[HSE06 on r2SCAN geometries] Si2N2O, recoiling N atom, sinoite structure, axes c < b < a, bonded to 3 Si, 200-atom cell at 0 K, kicked along [0.24 -0.08 -1], 35° from pointing at a bonded neighbour, on a line that passes 1.0 Å from the Si atom 1.4 Å ahead, one trajectory after a recoil of 20.6 eV (remark: not checked against measurements): trajectory's peak potential energy above that of the defect-free crystal = 17.26 eV
[RPBE on r2SCAN geometries] WSe2 (tungsten diselenide), primary Se recoil, 2H form, one trajectory with 51.4 eV transferred to an atom bound to 3 tungsten atoms, supercell of 150 atoms at 0 K on the r2SCAN+rVV10 lattice, initial momentum approx. 3° off [10-10] and 65° off the direction toward a bonded neighbour, its line passing 1.5 Å from the W site 3.9 Å further on (remark: not checked against measurements): trajectory's peak potential energy above that of the defect-free crystal = 38.38 eV
[DFT-r2SCAN] MoS2 (molybdenum disulfide), primary S recoil, 2H form, one trajectory with 15.7 eV transferred to an atom bound to 3 molybdenum atoms, supercell of 150 atoms at 0 K on the r2SCAN+rVV10 lattice, initial momentum approx. 3° off [10-10] and 65° off the direction toward a bonded neighbour, its line passing 1.4 Å from the Mo site 3.7 Å further on (remark: not checked against measurements): trajectory's peak potential energy above that of the defect-free crystal = 13.71 eV
[PBEsol on r2SCAN geometries] BN (boron nitride) in F-43m, no. 216, primary N recoil, single 32.6 eV recoil event, 4 B nearest neighbours, 184-atom supercell at 0 K, initial velocity ~3° from [111] and 68° from the vector to one of those neighbours, aimed to miss the B atom 4.7 Å ahead by 0.2 Å (remark: not checked against measurements): trajectory's peak potential energy above that of the defect-free crystal = 24.20 eV
[r2SCAN molecular dynamics] WS2 (tungsten disulfide), primary S recoil, 2H form, one trajectory with 24.8 eV transferred to an atom bound to 3 tungsten atoms, supercell of 150 atoms at 0 K on the r2SCAN+rVV10 lattice, initial momentum approx. 3° off [10-10] and 65° off the direction toward a bonded neighbour, its line passing 1.4 Å from the W site 3.7 Å further on (remark: may be off, as a trajectory didn't conserve energy well): potential energy relative to the perfect crystal at 39.51 fs = 13.30 eV, potential energy relative to the perfect crystal at 59.72 fs = 17.10 eV, potential energy relative to the perfect crystal at 88.88 fs = 19.56 eV, potential energy relative to the perfect crystal at 132.43 fs = 16.42 eV, potential energy relative to the perfect crystal at 197.79 fs = 17.12 eV, potential energy relative to the perfect crystal at 295.59 fs = 13.88 eV
[r2SCAN molecular dynamics] Sb2Te3 (antimony telluride), primary Sb recoil, tetradymite structure, recoiling atom with 6 Te bonds, 140-atom supercell, 0 K, at the r2SCAN+rVV10 lattice, PKA moving along [-1 0.13 0.87 0.07], 18° from the nearest bond, trajectory line 0.9 Å from the Te atom 2.8 Å ahead, single trajectory, PKA energy 32.6 eV: potential energy relative to the perfect crystal at 864.06 fs = 12.67 eV, potential energy relative to the perfect crystal at 1291.56 fs = 9.88 eV
[RPBE on r2SCAN geometries] InP in F-43m, recoiling In atom, bonded to 4 P, 144-atom cell at 0 K, kicked along [0.34 0.92 -1], 49° from pointing at a bonded neighbour, on a line that passes 1.0 Å from the In atom 4.0 Å ahead, one trajectory after a recoil of 14.3 eV (remark: not checked against measurements): trajectory's peak potential energy above that of the defect-free crystal = 9.96 eV